Simulation summary

## hexagonal BaVSe3 [P63/mmc], no spin
RPBE results
remark: doubtful: it includes the strain energy of another functional's geometry
energy relative to the ferromagnetically initialized configuration: 165.5 meV per V atom

## NaLaVO₄ [I4mm], treated as non-magnetic
revPBE results
energy relative to the ferromagnetically initialized configuration: 67.26 meV per V atom